DFT results

At the r²SCAN level, CaMgPt$_{2}$ in #47 shows an Im ε$_{inter}$ at ħω = 0.5 eV of 9.0, an Im ε$_{inter}$ at ħω = 0.75 eV of 26, an Im ε$_{inter}$ at ħω = 1 eV of 36, an Im ε$_{inter}$ at ħω = 1.25 eV of 43, an Im ε$_{inter}$ at ħω = 1.5 eV of 27 and an Im ε$_{inter}$ at ħω = 2 eV of 14.
At the r²SCAN level, Au2Zn7 in P-3m1 shows an Im ε$_{inter}$ at ħω = 0.5 eV of 38, an Im ε$_{inter}$ at ħω = 0.75 eV of 23, an Im ε$_{inter}$ at ħω = 1 eV of 35, an Im ε$_{inter}$ at ħω = 1.25 eV of 44, an Im ε$_{inter}$ at ħω = 1.5 eV of 39 and an Im ε$_{inter}$ at ħω = 2 eV of 27.
According to r²SCAN, Ti8C4N in R-3m has an Im ε$_{inter}$ at ħω = 0.5 eV of 76, an Im ε$_{inter}$ at ħω = 0.75 eV of 43, an Im ε$_{inter}$ at ħω = 1 eV of 25, an Im ε$_{inter}$ at ħω = 1.25 eV of 21, an Im ε$_{inter}$ at ħω = 1.5 eV of 22 and an Im ε$_{inter}$ at ħω = 2 eV of 14.
At the r²SCAN level, SrRh2GeAs in I4mm shows an Im ε$_{inter}$ at ħω = 3 eV of 11 and an Im ε$_{inter}$ at ħω = 5 eV of 6.3.